Fr$_3$HI$_2$ in P$\bar{3}$m1 by r2SCAN+rVV10 => mean Bader basin volume (Fr) 47.8 Å³, mean Bader basin volume (H) 24.0 Å³, mean Bader basin volume (I) 62.1 Å³